- α-Ga2O3 [R-3c], electrons: r²SCAN with spin–orbit coupling Seebeck coefficient at 300 K (doping 1e+18 per cm³) -318 μV/K, Seebeck coefficient at 300 K (doping 1e+19 per cm³) -139 μV/K, Seebeck coefficient at 300 K (doping 1e+20 per cm³) -37 μV/K
- Sr4CrTaO8 [Cmmm]: r²SCAN+U rms displacement along one axis at 298 K (Sr) 0.081 Å, rms displacement along one axis at 298 K (Cr) 0.055 Å, rms displacement along one axis at 298 K (Ta) 0.053 Å, rms displacement along one axis at 298 K (O) 0.089 Å
- CaSc₂ZrO₆ [#146]: r²SCAN electronic permittivity 4.17, ionic permittivity 13.4, refractive index 2.04, birefringence 0.067, reflectance below the gap 0.117, electronic polarisability 15.3 Å³ per formula unit
- SrSnSe₂ [#8], mobile electrons: HSE06 with spin–orbit coupling Seebeck coefficient at 600 K (doping 1e+18 per cm³) -453 μV/K, Seebeck coefficient at 600 K (doping 1e+19 per cm³) -262 μV/K, Seebeck coefficient at 600 K (doping 1e+20 per cm³) -108 μV/K
- BiRhS [#198], at a temperature of 600 K: r²SCAN median free path (heat carriers) 170 nm, median speed (heat carriers) 2.3 km/s, median lifetime (heat carriers) 66 ps
- ZnIr₂Se₄ [#227], at a temperature of 300 K: r²SCAN cubic forces at classical thermal displacements percent of harmonic 14, four phonon percent of heat carrying phonons scattering 4, tunnelling percent of conductivity 1
- zinc dioxide [#205]: r²SCAN mean linear thermal expansion at 300 K 9.1 ppm/K, mean linear thermal expansion from 300 to 1000 K 10.6 ppm/K, fully quasi harmonic thermal expansion at 300 K 9.5 ppm/K, mean Gruneisen parameter at 300 K 1.32, thermal pressure at 300 K 4.4 MPa/K, zero point swelling 0.80 % of volume
- BaMg₄In₈ [#139]: r²SCAN plasma energy 5.9 eV, root mean square Fermi speed 0.95 ×10⁶ m/s, states of both spins at Fermi level 0.38 per eV per atom, electron phonon coupling lambda 0.59, transport electron phonon coupling 0.56, phonon energy below which half of the transport coupling lies 7.3 meV